Computed values

Within HSE06 at r²SCAN's lattice, a chlorine-for-oxygen substitution in baddeleyite (ZrO2) (q = +1, 3-coordinate O site, point group C1) is found to have a ⟨d(Cl–Zr)⟩ over 2 Zr neighbors of the defect Cl of 2.428 angstrom.